DFT results

r²SCAN+rVV10 run on Na2LaGdTe4 in R-3m, #166 finished: largest atomic moment = 7.03 μB, magnetisation = 0.00 T, lead of parallel spins over the best other order = -1 meV per magnetic atom
HSE run on Fe3CrO6 in Pc finished: calculated band gap = 3.24 eV
r²SCAN run on Zr5V2H13 in I-4m2, #119 finished: volume = 8.6 Å³/atom
GGA-PBE run on ScCo3B2 in P6/mmm, #191 finished: density = 6.58 g/cm³, energy above competing phases = -34 meV/atom, cohesive energy = 5.83 eV/atom, states at Fermi level = 0.49 per eV per atom